Calculated properties

| Compound | System | Method | Remark | Result |
|---|---|---|---|---|
| the reaction CH3Cl* → CH3* + Cl* on N-terminated ε-TaN(10-11) | - | rev-vdW-DF2 | not checked against measurements | reaction energy (each species adsorbed separately) -2.50 eV |
| the reaction MoHO2Br* + H* → MoO2Br* + H2* on Mo(110) | - | rev-vdW-DF2 | this method puts whole depositions too far uphill | reaction energy (each species adsorbed separately) 0.86 eV |
| (0001)-oriented Ru with a (2×2) superstructure of hcp-bound O (one O per four surface Ru atoms) | reaction aniline → NHPh* + H* (by N-H scission, on the surface's metal atoms), 1.01 nm² surface unit cell | optB88-vdW//r2SCAN+rVV10 | not checked against measurements | reaction energy (from the separated reactants to the adsorbed products) -0.89 eV |
| elementary step SiF$_{2}$CH$_{3}$* + * → SiFCH$_{3}$* + F* on NbSi$_{2}$(10$\bar{1}$2) with Si termination | - | RPBE//rev-vdW-DF2 | not checked against measurements | reaction energy (each species adsorbed separately) 0.31 eV |
| reaction Ir(EtCp)* + H* → Ir* + EtCpH* on Al/Ir-terminated IrAl(110) | EtCpH: 1-ethylcyclopentadiene | RPBE//rev-vdW-DF2 | this method puts whole depositions too far uphill | reaction energy (each species adsorbed separately) 1.37 eV |
| reaction RuF* + H* → Ru* + HF* on Ru/Si-terminated CsCl-type RuSi(110) | - | r2SCAN+rVV10//rev-vdW-DF2 | this method puts whole depositions too far uphill | reaction energy (each species adsorbed separately) 0.95 eV |
| amorphous HfO2 with 6.7 OH per nm² | reaction MoCl5 → MoCl4* + Cl* at a full inhibitor layer of ethanol (bound by EtOH + OH* → C2H5O* + H2O; 5.9 per nm²), 1.19 nm² cell | optB88-vdW//r2SCAN+rVV10 | not checked against measurements; a product has no bond to the surface, and might desorb; a surface atom is drawn up, over an unknown barrier; one patch of a glass that a learned potential made | reaction energy (from the separated reactants to the adsorbed products) -1.24 eV |
| dissociation of adsorbed SiCH3 into adsorbed CH3 and Si on Co/Si-terminated CoSi(100) | - | optB88-vdW//rev-vdW-DF2 | not checked against measurements | reaction energy (each species adsorbed separately) 0.20 eV |
| formation of cyclo[CCHCHCHCH]* and H* from a chemisorbed Cp ligand on Ir(111) | - | optB88-vdW//rev-vdW-DF2 | not checked against measurements | reaction energy (each species adsorbed separately) 0.66 eV |
| the reaction CH2NCH2* → CH2NCH* + H* on Cu(111) | - | RPBE//rev-vdW-DF2 | not checked against measurements | reaction energy (each species adsorbed separately) 0.53 eV |
| otherwise H-passivated Si(110) surface | reaction SiCl2(g) → SiCl2* (addition to dangling bonds; the Si atom bridges the two sites) at two bonded surface atoms (bare Ge and bare Ge), surface cell area 1.25 nm² | HSE06-D3(BJ)//r2SCAN+rVV10 with a ωB97M-V cluster correction | not checked against measurements | reaction energy (from the separated reactants to the product) -1.65 eV |
| organosilicate glass (SiCOH) with two methyl groups to three Si (modelled as Si27C18O45H54) | reaction Si-CH3 + CH3OH → Si-OCH3 + CH4 of one molecule with one Si-CH3 bond, lowest found in a search over such bonds | r2SCAN on r2SCAN+rVV10 geometries | the same calculation in r2SCAN+rVV10 missed its lab check on reaction energies; the glass is a bond-switching model | reaction energy (from the free gas and the empty glass, with the by-product removed to the gas, negative if favourable) -1.34 eV |
| bare TiN(100) | reaction SiMe3(NEt2) → C7H18NSi* + H* (by C-H scission, on the surface's metal atoms; SiMe3(NEt2) = (diethylamino)trimethylsilane), 1.16 nm² cell | optB88-vdW//r2SCAN+rVV10 | not checked against measurements | reaction energy (from the separated reactants to the adsorbed products, with the surface annealed) -0.14 eV |
| conversion of cyclo[C(CH$_{2}$)CHCHCHCH]* to cyclo[C(CH)CHCHCHCH]* + H* over PtSi(011) (Si-terminated, axes chosen so that b < a < c) | - | optB88-vdW//rev-vdW-DF2 | not checked against measurements | reaction energy (each species adsorbed separately) 0.57 eV |
| dissociation of CH$_{3}$CH$_{2}$CH$_{2}$CH* into CH$_{3}$CH$_{2}$CH$_{2}$C* and H* on the Si-terminated HfSi(210) surface (lattice parameters b < c < a) | - | r2SCAN+rVV10//rev-vdW-DF2 | not checked against measurements | reaction energy (each species adsorbed separately) 0.44 eV |
| elementary step AlBrCl$_{2}$* + * → AlBrCl* + Cl* on Al$_{3}$Ta(110) with Al termination | - | optB88-vdW//rev-vdW-DF2 | this method puts whole depositions too far uphill | reaction energy (each species adsorbed separately) 0.47 eV |